{"formula": "KLa₂TaO₆", "sg": "R3, #146", "case": "point defect Sr_K, 1/4 substitution", "xc": "hybrid DFT (HSE06)", "remark": "doubtful: the cells may differ in a second way, such as a distortion that only some of them made, so their differences needn't come from the stated change", "energy of substitution [eV]": -1.03}